DFT results

## single Mo adatom on Ti-substituted Ta(110) (Ti in 1/4 of the top layer)
RPBE results
remark: not checked against measurements; the added element's arrangement is assumed
lowest hopping diffusion barrier: 0.664 eV

## single Ru adatom on the Ru_0.75Ni_0.25 surface alloy on Ru(0001) (alloyed in the top layer only)
RPBE results
remark: not checked against measurements; the added element's arrangement is assumed
lowest hopping diffusion barrier: 0.903 eV

## one adsorbed N atom on an Al(111) substrate
PBEsol results
remark: the same calculation in r2SCAN+rVV10 missed its lab check on barriers
lowest hopping diffusion barrier: 0.733 eV

## one adsorbed H atom on an Cu(100) substrate
RPBE results
remark: the same calculation in r2SCAN+rVV10 missed its lab check on barriers
lowest hopping diffusion barrier: 0.083 eV

## one Cu adatom on 0.25 ML Cl/Rh(111)
r²SCAN+rVV10 results
remark: not checked against measurements; the adatom is metastable, as it's lower once it enters or rearranges the surface; it may sink or react before it hops; the slab's magnetism may be an artefact; the added element's arrangement is assumed
lowest hopping diffusion barrier: 0.425 eV

## single Ge adatom on clean TiN(100)
rev-vdW-DF2 results
remark: the same calculation in r2SCAN+rVV10 missed its lab check on barriers
lowest hopping diffusion barrier: 0.721 eV

## one adsorbed Bi atom on an Mo(110) substrate
RPBE results
remark: the same calculation in r2SCAN+rVV10 missed its lab check on barriers
lowest hopping diffusion barrier: 0.455 eV

## single Ru atom adsorbed on the W(110) surface at a biaxial tensile strain of 3%
RPBE results
remark: not checked against measurements
lowest hopping diffusion barrier: 0.794 eV

## single Cu adatom on clean ZrN(100)
rev-vdW-DF2 results
remark: the same calculation in r2SCAN+rVV10 missed its lab check on barriers; the search for paths was incomplete; the program warned about an electronic state
lowest hopping diffusion barrier: 0.070 eV

## a single Co adatom on Co(0001) with Ru in a quarter of its top layer
r²SCAN+rVV10 results
remark: not checked against measurements; the added element's arrangement is assumed
lowest hopping diffusion barrier: 0.359 eV

## isolated Co adatom on Cl-terminated Si(100)-(2×1) (one Cl per dimer atom)
PBEsol results
remark: the same calculation in r2SCAN+rVV10 missed its lab check on barriers; it lies within the top layers, so is no ordinary adatom; functionals disagree on its spin
lowest hopping diffusion barrier: 1.763 eV

## one adsorbed Ru atom on an Ti(0001) substrate
PBEsol results
remark: the same calculation in r2SCAN+rVV10 missed its lab check on barriers; the program warned about an electronic state
lowest hopping diffusion barrier: 0.325 eV

## one adsorbed Bi atom on an Ni(111) substrate
r²SCAN+rVV10 results
remark: this method missed its lab check on barriers
lowest hopping diffusion barrier: 0.076 eV

## single Rh adatom on bare wurtzite ZnO(10-10)
rev-vdW-DF2 results
remark: the same calculation in r2SCAN+rVV10 missed its lab check on barriers
lowest hopping diffusion barrier: 0.287 eV
hopping diffusion barrier along the second easiest direction: 1.012 eV

## isolated oxygen atom adsorbed on the graphene basal plane
rev-vdW-DF2 results
remark: the same calculation in r2SCAN+rVV10 missed its lab check on barriers
lowest hopping diffusion barrier: 0.708 eV

## a single Ir adatom on Ir(110)
r²SCAN+rVV10 results
remark: this method missed its lab check on barriers; the program warned about an electronic state; the slab's magnetism may be an artefact
lowest hopping diffusion barrier: 1.062 eV
hopping diffusion barrier along the second easiest direction: 1.599 eV
adatom–surface atom exchange barrier, E_ex: 0.968 eV